DFT results

formula, symmetry, method, result, expt.
ScZr₂, I4/mmm, r2SCAN, density 5.323 g/cm³; mean distance to the nearest neighbour 3.156 Å; lattice constant a 3.156 Å; lattice constant c 14.25 Å; mean distance from the Sc site to its 12 nearest neighbours 3.245 Å, -
Sr₂Y₂NaAgSe₆, Amm2, HSE06, density 5.043 g/cm³; mean distance to the nearest neighbour 2.752 Å; lattice constant a 10.77 Å; lattice constant b 4.227 Å; lattice constant c 13.86 Å; mean distance from the Na site to its 4 nearest neighbours 2.652 Å, -
Zn₂CdHgS₃Se, Amm2, HSE06, density 5.470 g/cm³; mean distance to the nearest neighbour 2.429 Å; lattice constant a 4.020 Å; lattice constant b 8.083 Å; lattice constant c 11.56 Å; mean distance from Cd to its 4 nearest neighbours 2.566 Å, -
K₄Ca₄Bi₃As, I4mm, r2SCAN, density 3.609 g/cm³; mean distance to the nearest neighbour 3.218 Å; lattice constant a 7.533 Å; lattice constant c 16.52 Å; mean distance from As to its 5 nearest neighbours 3.092 Å; mean distance from Bi to its 5 nearest neighbours 3.273 Å, -
NiSe, R3̄m, r2SCAN+rVV10, density 6.470 g/cm³; mean distance to the nearest neighbour 2.301 Å; lattice constant a 3.664 Å; lattice constant c 18.23 Å; mean distance from the Se site to its 4 nearest neighbours 2.313 Å, NiSe (phase not stated): density = 7.2 g/cm³ (300 K)
Ti₂PdAg, Fm3̄m, r2SCAN, density 7.734 g/cm³; mean distance to the nearest neighbour 2.786 Å; lattice constant a 6.433 Å; mean distance from the Ti site to its 8 nearest neighbours 2.786 Å, -
Mg₄RhNi, P4/mmm, r2SCAN, density 4.287 g/cm³; mean distance to the nearest neighbour 2.649 Å; lattice constant a 3.135 Å; lattice constant c 10.20 Å; mean distance from the Ni site to its 8 nearest neighbours 2.645 Å, -
InGa₄Sb₃Te₃, Pmm2, r2SCAN, density 5.385 g/cm³; mean distance to the nearest neighbour 2.641 Å; lattice constant a 4.335 Å; lattice constant b 13.03 Å; lattice constant c 6.232 Å; mean distance from Ga to its 4 nearest neighbours 2.658 Å, -
WCu₄, R3̄m, r2SCAN, density 11.45 g/cm³; mean distance to the nearest neighbour 2.543 Å; lattice constant a 2.644 Å; lattice constant c 31.48 Å; mean distance from the Cu site to its 12 nearest neighbours 2.606 Å, -
Zr₂N, Pnnm, PBEsol, density 6.914 g/cm³; mean distance to the nearest neighbour 2.250 Å; lattice constant a 5.353 Å; lattice constant b 5.385 Å; lattice constant c 3.274 Å; shortest distance from Zr to another atom 2.250 Å, -
BPO₄, F4̄3m, r2SCAN, density 2.208 g/cm³; mean distance to the nearest neighbour 1.458 Å; lattice constant a 6.827 Å; mean distance from the P site to its 4 nearest neighbours 1.509 Å, BPO4 (I-4): density = 2.81 g/cm³
LiAgIn2Se3Te, P1, r2SCAN, density 5.125 g/cm³; mean distance to the nearest neighbour 2.613 Å; lattice constant a 6.138 Å; lattice constant b 6.238 Å; lattice constant c 7.384 Å; mean distance from the In site to its 4 nearest neighbours 2.656 Å, -